- β-Si3N4 (0001) facet functionalized with NH2 at 6.0/nm² and NH at 6.0/nm², C atom (in C7H9Ru; bonded to 3 C and Ru) of the adsorbed product of the step N-H* + Ru(EtCp)2 → N-Ru(EtCp)* + EtCpH, coverage 0.67 per nm²: r2SCAN ΔSCF on r2SCAN+rVV10 geometries (remark: not checked against measurements; the product may have lower forms) core-level C 1s binding-energy shift (relative to C bonded to 3 C and Ru in gaseous Ru(EtCp)2) -0.96 eV, initial-state part of the C 1s shift (relative to C bonded to 3 C and Ru in gaseous Ru(EtCp)2) -0.19 eV, final-state (screening) part of the C 1s shift (relative to C bonded to 3 C and Ru in gaseous Ru(EtCp)2) -0.77 eV
- reaction H2O* + Cl* → HCl* + OH* on Al-terminated γ-TiAl(110): optB88-vdW//rev-vdW-DF2 (remark: the same calculation in rev-vdW-DF2 missed its lab check; a lower minimum lies just before the saddle) activation energy relative to the separately adsorbed reactants 0.49 eV
- Co_4 on F-terminated TiN(111), F filling every site of the next N layer, lowest form found, unreacted with the surface: r2SCAN+rVV10 (remark: this method missed its lab check; rests on an intact structure that is metastable against reacting with the surface; an idealized termination) cluster binding energy per atom vs. separated adatoms on the surface (positive = bound) 1.08 eV, E_detach (one atom to an isolated adatom) 1.95 eV, cohesive energy per atom of the adsorbed cluster, including its bonding to the surface, vs. free atoms (positive = bound) 2.03 eV, binding energy relative to separate adsorbed clusters of 2 and 2 atoms (positive if bound) 2.56 eV
- amorphous WO3 with 4.1 OH/nm² (model of the native oxide on W), reaction O-H* + Hf(NMe2)4 → O-Hf(NMe2)3* + HNMe2 (with further changes of bonds; Hf(NMe2)4 = tetrakis(dimethylamido)hafnium), 1.46 nm² cell, gas at 10 Pa: transition-state theory on r2SCAN+rVV10 (remark: this method missed its lab check on sticking probabilities; an upper limit; from a constrained structure, not a true saddle; includes a surface proton's move; one patch of a glass that a learned potential made; other bonds change too; with estimated vibrations) base-10 logarithm of the per-site net rate in s⁻¹ at 150 °C, assuming no competing reactions 3.6, base-10 logarithm of the per-site net rate in s⁻¹ at 250 °C, assuming no competing reactions 4.0, base-10 logarithm of the per-site net rate in s⁻¹ at 350 °C, assuming no competing reactions 3.3, base-10 logarithm of the per-site net rate in s⁻¹ at 450 °C, assuming no competing reactions 2.2
- Ru_S defect in a free-standing 2H-WS2 monolayer: r2SCAN+rVV10 (remark: not checked against measurements) formation energy when neutral (from hcp Ru and α-S) 4.90 eV
- monoclinic P21/c phase of Hf0.5Zr0.5O2 with 12.5% substitutional P on the cation sublattice, compensated by vacancies on 3.12% of the same sublattice, stress-free, one quasi-random Zr14Hf13P4O64 cell: DFT-r2SCAN (remark: not checked against measurements) minimum pseudocubic lattice parameter 5.097 Å, length of the middle pseudocubic axis 5.124 Å, pseudocubic long-axis length 5.341 Å
- Al (aluminium) [Fm-3m, cubic], Ir_Al at the ISF on the (111) plane: PBEsol on rescaled r2SCAN geometries (VASP) (remark: not checked against measurements; a relaxation didn't converge; the reference site may not be converged) segregation energy at the site closest to the fault plane (negative = bound) 0.097 eV, E_seg at the most stable site near the fault, negative for binding -0.084 eV
- reaction Ni(Me-amd)2(g) → Ni(s) + HMe-amd(g) + CH3NC(CH3)NCH2(g), HMe-amd: N,N'-dimethylacetamidine, Me-amd: N,N'-dimethylacetamidinate: rev-vdW-DF2 (remark: this method missed its lab check, putting depositions too far uphill) electronic energy change of the reaction, ΔE 0.25 eV, Gibbs reaction energy at 200 °C, all gases at 1 bar each -0.57 eV, Gibbs reaction energy at 300 °C, all gases at 1 bar each -0.73 eV, Gibbs reaction energy at 400 °C, all gases at 1 bar each -0.89 eV